DFT results

r²SCAN+rVV10 gives the Ca$_{2}$PtO$_{4}$(100) surface [Pbam] (8.6 Å thick layer) an ionization potential (IP) of 4.35 eV.
MACE-MPA-0+D3(BJ) (machine-learned potential) gives neutral In on the Sb site (InSb) (next to 2 Ga and 2 In) in ordered In$_{0.5}$Ga$_{0.5}$As$_{0.5}$Sb$_{0.5}$ [Cm] (vs. pure elements, 36 atoms/cell) a formation energy of 0.98 eV.
DFT-LDA predicts that Nb substituting for Ti in anti-CdI2-type Ti2O [P-3m1] (1 in 18) has a density of electronic states g(E) within roughly 0.4 eV on either side of the Fermi level of 0.437 states/eV per atom.
SCAN0 gives 8H-ZnS [P6$_{3}$mc] a calculated width of the largest electronic gap close to E$_{F}$ of 4.376 eV and a calculated ε(lowest unoccupied) − ε(highest occupied) of 4.376 eV. Experimentally, ZnS (P63mc) has a band gap of 3.83 eV (8H).
r²SCAN+rVV10 gives Re substituting for Mn in Ge2MnSe4 [R-3m] (1 in 4) (remark: doubtful: two programs disagree under rVV10) a unit-cell parameter c of 38.96 Å.
r²SCAN+rVV10 gives ScNi$_{2}$Al$_{2}$ [P4/nmm] a volume per atom of 14.9 Å3/atom.
r2SCAN meta-GGA predicts that a neutral Hg vacancy (site 1 of 3) in Hg5O4Cl2 [Ibam] (44-atom cell, from the pure elements) has a formation energy of 3.65 eV.
HISS+SOC gives the MgBi$_{2}$O$_{6}$(001) surface [P4$_{2}$/mnm] (4.9 Å thick layer) an ionization potential (IP) of 8.54 eV.
HSE06 hybrid DFT predicts that a neutral Al vacancy (14-fold site) in Ru2NiCuAl2 [P4mm] (24-atom cell) has a density of electronic states g(E) within roughly 0.4 eV on either side of the Fermi level of 0.648 states/eV per atom.
WC gives In3Al2P2As3 [Imm2] a calculated width of the largest electronic gap close to E$_{F}$ of 0.767 eV and a calculated ε(lowest unoccupied) − ε(highest occupied) of 0.767 eV.
SCAN+rVV10 gives the Mg$_{6}$Ga$_{5}$Al(001) surface [Immm] (6.4 Å thick layer) (remark: doubtful: it includes the strain energy of another functional's geometry) a surface energy per unit area of 0.86 J/m2.
HISS+SOC predicts that the (010) surface of W2Ga2Al7 [C2/m] (12.2 Å film) has a calculated electronic band gap of 0.00 eV.